Calculated properties

monoclinic Mg2NiGe2 (C2/m)
functional: r²SCAN
unscreened plasma energy of free electrons: 4.77 eV
least unscreened plasma energy over polarisations: 3.68 eV
lowest plasmon: 15.78 eV
sunlight absorbed by an opaque piece: 44 %
daylight through a 10 nm film: 23 %
width of hyperbolic range: 0.00 eV